With DFT-HSE06, we obtain for ScMoO4F [P4/nmm] a computed energy band gap of 4.72 eV.